Computed values

Q: What does r2SCAN+rVV10 give for an O atom (bonded to N of the surface) of reacted O3 (split into O (on N) and O2 (on Si)) on F- and NH-terminated amorphous Si3N4 (4.3 and 4.3 per nm², respectively) (at a coverage of 0.86/nm²) (remark: one small patch, and a learned potential made the glass; the surface is metastable, as it has a lower form; other products may be lower)?
A: The oxygen–nitrogen bond distance to the surface is 1.27 Å and the height above the topmost non-hydrogen atom of the adsorbate-free surface is 0.4 Å.